Crystal, Space group, System, Functional, Result
PdNi3Si2, P-3m1, at 3 GPa, GGA-PBE, length of lattice vector a 3.937 angstrom; c lattice constant 5.254 angstrom; D_calc 7.973 g/cc; average nearest-neighbour interatomic distance 2.381 angstrom
MnFePtPd9, P3m1, -, PET-OMat-S (machine-learned potential), stiffness matrix element C44 45.62 GPa; ν (Hill average) 0.336; longitudinal acoustic velocity (polycrystalline average) 4.380 km s⁻¹; isotropic aggregate VS 2.176 km s⁻¹; Debye temperature from elastic constants 294.5 K